DFT results

PtTe2 (space group P-3m1, trigonal), neutral Pt vacancy, 27-atom supercell, Te-rich conditions | MACE-MPA-0 (machine-learned potential) (remark: doubtful: it includes the strain energy of another functional's geometry) | defect formation energy: 0.22 eV
In2AlN3 (space group Cmc2_1, orthorhombic), neutral In antisite on the Al site, 36-atom supercell, referenced to the pure elements | DFT-PBEsol | defect formation energy: 3.34 eV